At the r²SCAN+rVV10 level, tetragonal Ag₂Lu₅Sb (No. 140) shows a modulus of rigidity of 27 GPa and an elastic modulus (E) of 72 GPa.
According to DFT-r2SCAN, orthorhombic ThTeSe (No. 62) has a modulus of rigidity of 36 GPa and an elastic modulus (E) of 94 GPa.
According to DFT-r2SCAN, tetragonal Zn₃Hg₂Ti₄ (No. 139) has a modulus of rigidity of 39 GPa and an elastic modulus (E) of 104 GPa.
According to r²SCAN+rVV10, AgCuWTe4 (I222) has a modulus of rigidity of 15 GPa and an elastic modulus (E) of 38 GPa.
According to DFT-r2SCAN, ScMgNb2Al3 (P-6m2) has a modulus of rigidity of 77 GPa and an elastic modulus (E) of 188 GPa.
According to DFT-r2SCAN, orthorhombic Zr₆GeN₂Te (No. 59) has a modulus of rigidity of 85 GPa and an elastic modulus (E) of 216 GPa.
According to r²SCAN+rVV10, triclinic OsRu₂MgSi₄ (No. 2) has a modulus of rigidity of 124 GPa and an elastic modulus (E) of 309 GPa.
According to DFT-r2SCAN, Hf2In2N (P-6m2) has a modulus of rigidity of 54 GPa and an elastic modulus (E) of 139 GPa.
At the DFT-r2SCAN level, chalcopyrite CaGeN₂ shows a modulus of rigidity of 54.8 GPa and an elastic modulus (E) of 144 GPa.
At the DFT-r2SCAN level, orthorhombic Al₃NbTi₂ (No. 65) shows a modulus of rigidity of 76 GPa and an elastic modulus (E) of 192 GPa.
According to r²SCAN+rVV10, monoclinic SnHgCu₂TeSe₃ (No. 8) has a modulus of rigidity of 20 GPa and an elastic modulus (E) of 55 GPa.
According to DFT-r2SCAN, rhombohedral In₂Sc₂N (No. 166) has a modulus of rigidity of 40 GPa and an elastic modulus (E) of 105 GPa.
According to DFT-r2SCAN, LuPtP (P-6m2) has a modulus of rigidity of 48 GPa and an elastic modulus (E) of 130 GPa.
At the DFT-r2SCAN level, rhombohedral TaZrC₂ (No. 166) shows a modulus of rigidity of 209 GPa and an elastic modulus (E) of 503 GPa.
At the DFT-r2SCAN level, PaSiSe (Immm) shows a modulus of rigidity of 30 GPa and an elastic modulus (E) of 78 GPa.
According to DFT-r2SCAN, orthorhombic PdMn₃ (No. 47) has a modulus of rigidity of 44 GPa and an elastic modulus (E) of 115 GPa.
According to DFT-r2SCAN, monoclinic Ni₂Fe₅Nb₄Si (No. 12) has a modulus of rigidity of 87 GPa and an elastic modulus (E) of 225 GPa.
At the r²SCAN+rVV10 level, triclinic Ga₉Li₇S₁₆ (No. 1) shows a modulus of rigidity of 21 GPa and an elastic modulus (E) of 54 GPa.
At the r²SCAN+rVV10 level, Ca2Y2Se5 (P-3m1) shows a modulus of rigidity of 20 GPa and an elastic modulus (E) of 52 GPa.
At the r²SCAN+rVV10 level, monoclinic TaSe₃ (No. 11) shows a modulus of rigidity of 27 GPa and an elastic modulus (E) of 69 GPa.
According to DFT-r2SCAN, orthorhombic Cu₄LaCa (No. 44) has a modulus of rigidity of 21 GPa and an elastic modulus (E) of 58 GPa.
At the DFT-r2SCAN level, tetragonal Al₃Zr₁₁CsSb₂ (No. 123) shows a modulus of rigidity of 30 GPa and an elastic modulus (E) of 77 GPa.
At the DFT-r2SCAN level, YOsB2 (Pnma) shows a modulus of rigidity of 136 GPa and an elastic modulus (E) of 338 GPa.
According to DFT-r2SCAN, tetragonal SnOs₄Hf₃ (No. 123) has a modulus of rigidity of 133 GPa and an elastic modulus (E) of 337 GPa.